DFT results

Crystal; Case; Method; Shortest Au–Si separation, defect charge +1 [Å]; Shortest Au–Si separation, defect charge -1 [Å]
C40 MoSi2; interstitial Au atom (Au_i); r2SCAN; 2.21; 2.22